When cubic tungsten trioxide ((110)-plane biaxial strain: +0.75%) is calculated with DFT-PBEsol, the E_strain is 2.031 meV atom⁻¹ and the mean in-plane stress σ∥ (positive = tensile) is 3.285 GPa.
We ran DFT-PBEsol on ordered Sn0.25Si0.25Ge0.5 in Pmm2 ((010)-plane biaxial strain: -3%) and found that its E_strain is 19.57 meV atom⁻¹ and its mean in-plane stress σ∥ (positive = tensile) is -4.111 GPa.
We ran DFT-PBEsol on titanium orthosilicate (TiSiO4) in Cmmm (under uniaxial strain of +4.5% in the [001] direction, other dimensions fixed) and found that its E_strain is 29.27 meV atom⁻¹ and its applied uniaxial stress (σ > 0 for tension) is 22.25 GPa.
When wurtzite H4NF (under +4.5% shear between [1-100] and [0001]) is calculated with DFT-PBE, the E_strain is 0.341 meV atom⁻¹ and the σ_shear is 0.228 GPa.
We ran PET-OMat-S (machine-learned potential) on barium nickel fluoride (BaNiF4) in Cmc2_1 (under uniaxial strain of +1.5% in the [100] direction, other dimensions fixed) and found that its E_strain is 1.418 meV atom⁻¹ and its applied uniaxial stress (σ > 0 for tension) is 1.917 GPa.
When Cu2O in Pn-3m (+1.5% uniaxial strain along [111]) is calculated with DFT-PBEsol, the E_strain is 0.129 meV atom⁻¹ and the applied uniaxial stress (σ > 0 for tension) is 0.199 GPa.
When MnNi in P4/mmm (uniaxially strained by +0.75% along [001]) is calculated with MEAM (force field), the E_strain is 0.230 meV atom⁻¹ and the applied uniaxial stress (σ > 0 for tension) is 0.848 GPa.
When Ti2NbHfO8 in Cmm2 (uniaxially strained by -1% along [100]) is calculated with MACE-MPA-0 (machine-learned potential), the E_strain is 1.088 meV atom⁻¹ and the applied uniaxial stress (σ > 0 for tension) is -2.993 GPa.